First-principles data

Q: What does HSE06 on r²SCAN geometries give for an O atom (bonded to 3 In and 1 Ga; 3.99 Å from the defect) (the lower in coupling of 2 such) at interstitial H (charge -1; as H on metal; nearest metals Ga at 1.6 Å, In at 2.5 Å, In at 2.8 Å, In at 3.0 Å and Ga at 3.2 Å) in amorphous indium-gallium oxide (2:1 In:Ga) (remark: such values missed their lab check; a learned potential made the glass; usually not the lowest form at this charge)?
A: The ¹⁷O QCC (C_Q) is -3.08 MHz.

Task: estimate the HSE06 on r²SCAN geometries result for an O atom (bonded to 3 Ga; 2.62 Å from the defect) at interstitial H (charge +1; as a hydroxyl; nearest metals Ga at 2.4 Å, Ga at 2.4 Å, Ga at 2.6 Å, Zn at 2.7 Å and Zn at 3.1 Å) in amorphous gallium-zinc oxide (5:1 Ga:Zn) (remark: such values missed their lab check; a learned potential made the glass; the sign means little, as η is near 1).
Answer: ¹⁷O QCC (C_Q) 4.88 MHz

Q: What does HSE06 on r²SCAN geometries give for an O atom (bonded to 2 In and 1 Ga; 3.19 Å from the defect) at interstitial H (charge -1; as H on metal; nearest metals Ga at 1.6 Å, In at 2.0 Å, Ga at 2.7 Å, In at 2.7 Å and Ga at 3.3 Å) in amorphous indium-gallium oxide (1:1 In:Ga) (remark: such values missed their lab check; a learned potential made the glass; usually not the lowest form at this charge)?
A: The ¹⁷O QCC (C_Q) is 5.43 MHz.

Task: estimate the HSE06 on r²SCAN geometries result for an O atom (bonded to 3 Ga; 2.90 Å from the defect) at an O vacancy (charge 0; the missing O was bonded to 4 Ga; nearest metals Ga at 1.9 Å, Ga at 1.9 Å, Ga at 2.4 Å, Ga at 2.8 Å and Ga at 3.1 Å) in amorphous In-Ga oxide (In:Ga = 1:5) (remark: such values missed their lab check; a learned potential made the glass; includes a lasting rearrangement of the glass).
Answer: ¹⁷O QCC (C_Q) 6.91 MHz

Q: What does LAK on r²SCAN geometries give for an O atom (bonded to 1 In and 2 Ga; 3.79 Å from the defect) at interstitial H (charge +1; as a hydroxyl; nearest metals Ga at 2.3 Å, Ga at 2.5 Å, Ga at 2.5 Å, Ga at 2.9 Å and Zn at 3.0 Å) in amorphous In-Ga-Zn oxide (In:Ga:Zn = 2:3:1) (remark: such values missed their lab check; a learned potential made the glass; includes a lasting rearrangement of the glass)?
A: The ¹⁷O QCC (C_Q) is 4.54 MHz.

Q: What does HSE06 on r²SCAN geometries give for an O atom (bonded to 4 In; 2.34 Å from the defect) at interstitial H (charge -1; as H on metal; nearest metals In at 1.8 Å, In at 1.9 Å, In at 2.9 Å, In at 3.2 Å and In at 3.3 Å) in amorphous indium-gallium oxide (3:1 In:Ga) (remark: such values missed their lab check; a learned potential made the glass; usually not the lowest form at this charge)?
A: The ¹⁷O QCC (C_Q) is 3.74 MHz.

Task: estimate the HSE06 on r²SCAN geometries result for an O atom (bonded to 1 In and 3 Zn; 3.94 Å from the defect) at interstitial H (charge +1; as a hydroxyl; nearest metals Zn at 2.4 Å, Zn at 2.6 Å, In at 2.7 Å, In at 2.9 Å and In at 2.9 Å) in amorphous indium-zinc oxide (2:1 In:Zn) (remark: such values missed their lab check; a learned potential made the glass).
Answer: ¹⁷O QCC (C_Q) 1.32 MHz

Q: What does HSE06 on r²SCAN geometries give for an O atom (bonded to 2 In and 1 Ga; 3.50 Å from the defect) at an O vacancy (charge 0; the missing O was bonded to 1 In, 1 Ga and 1 Zn; nearest metals Ga at 1.6 Å, In at 1.6 Å, Zn at 2.0 Å, In at 3.3 Å and Zn at 3.4 Å) in amorphous In-Ga-Zn oxide (In:Ga:Zn = 2:1:2) (remark: such values missed their lab check; a learned potential made the glass)?
A: The ¹⁷O QCC (C_Q) is 4.81 MHz.

Task: estimate the HSE06 on r²SCAN geometries result for an O atom (bonded to 2 Ga and 1 Zn; 2.19 Å from the defect) at interstitial H (charge -1; as a hydroxyl; nearest metals Ga at 2.4 Å, Zn at 2.5 Å, Ga at 2.7 Å, Zn at 2.8 Å and Ga at 2.9 Å) in amorphous gallium-zinc oxide (2:1 Ga:Zn) (remark: such values missed their lab check; a learned potential made the glass; metals trap two of the electrons; includes a lasting rearrangement of the glass).
Answer: ¹⁷O QCC (C_Q) 5.32 MHz

Task: estimate the LAK on r²SCAN geometries result for an O atom (bonded to 1 In and 3 Ga; 2.70 Å from the defect) at an O vacancy holding one H (charge -1; as H on metal; the missing O was bonded to 3 Ga; nearest metals Ga at 1.9 Å, Ga at 2.2 Å, Ga at 2.5 Å, Ga at 2.5 Å and Ga at 2.9 Å) in amorphous indium-gallium oxide (1:2 In:Ga) (remark: such values missed their lab check; a learned potential made the glass; metals trap two of the electrons, and in HSE06 such forms are almost never as stable as charge +1; includes a lasting rearrangement of the glass).
Answer: ¹⁷O QCC (C_Q) 3.56 MHz

Q: What does DFT (r2SCAN) give for an O atom (bonded to 4 In; 3.91 Å from the defect) at interstitial H (charge -1; as a hydroxyl; nearest metals Ga at 2.4 Å, In at 2.5 Å, In at 2.8 Å, In at 3.0 Å and In at 3.6 Å) in amorphous In-Ga-Zn oxide (In:Ga:Zn = 3:2:1) (remark: such values missed their lab check; a learned potential made the glass; it may ionize in a larger cell; metals trap two of the electrons, and in HSE06 such forms are almost never as stable as charge +1)?
A: The ¹⁷O QCC (C_Q) is -1.48 MHz and the EFG tensor asymmetry is 0.76.

Task: estimate the DFT (r2SCAN) result for an O atom (bonded to 2 In and 1 Ga; 3.39 Å from the defect) at an O vacancy (charge 0; the missing O was bonded to 2 In and 1 Ga; nearest metals Ga at 1.4 Å, In at 2.0 Å, In at 2.0 Å, Ga at 3.1 Å and Zn at 3.1 Å) in amorphous InGaZnO4 of low density (4.75 g/cm³) (remark: such values missed their lab check; a learned potential made the glass).
Answer: ¹⁷O QCC (C_Q) 4.40 MHz and EFG tensor asymmetry 0.88

Q: What does HSE06 on r²SCAN geometries give for an O atom (bonded to 3 In and 1 Ga; 3.55 Å from the defect) at interstitial H (charge +1; as a hydroxyl; nearest metals Zn at 2.3 Å, In at 2.6 Å, In at 2.6 Å, In at 2.6 Å and In at 3.0 Å) in amorphous 3:1:1 indium-gallium-zinc oxide (remark: such values missed their lab check; a learned potential made the glass; the structure isn't a minimum in HSE06; includes a lasting rearrangement of the glass; the sign means little, as η is near 1)?
A: The ¹⁷O QCC (C_Q) is -1.95 MHz.

Task: estimate the LAK on r²SCAN geometries result for an O atom (bonded to 1 In and 3 Zn; 3.50 Å from the defect) at an O vacancy holding one H (charge -1; as H on metal; the missing O was bonded to 1 In, 1 Ga and 1 Zn; nearest metals Zn at 1.7 Å, Ga at 1.7 Å, In at 2.3 Å, In at 2.8 Å and Zn at 3.2 Å) in amorphous 2:1:3 indium-gallium-zinc oxide (remark: such values missed their lab check; a learned potential made the glass; it may ionize in a larger cell; metals trap two of the electrons, and in HSE06 such forms are almost never as stable as charge +1).
Answer: ¹⁷O QCC (C_Q) -2.33 MHz

Q: What does LAK on r²SCAN geometries give for an O atom (bonded to 4 Zn; 3.87 Å from the defect) at interstitial H (charge +1; as a hydroxyl; nearest metals Zn at 2.4 Å, Zn at 2.4 Å, Zn at 2.6 Å, In at 2.6 Å and In at 2.9 Å) in amorphous In-Zn oxide (In:Zn = 1:3) (remark: such values missed their lab check; a learned potential made the glass; the sign means little, as η is near 1)?
A: The ¹⁷O QCC (C_Q) is 2.47 MHz.

Task: estimate the LAK on r²SCAN geometries result for an O atom (bonded to 2 In and 1 Ga; 2.56 Å from the defect) at an O vacancy (charge 0; the missing O was bonded to 1 In and 2 Ga; nearest metals Ga at 1.5 Å, Ga at 1.6 Å, In at 2.3 Å, Zn at 2.9 Å and Zn at 2.9 Å) in amorphous In-Ga-Zn oxide (In:Ga:Zn = 1:2:1) (remark: such values missed their lab check; a learned potential made the glass).
Answer: ¹⁷O QCC (C_Q) 6.47 MHz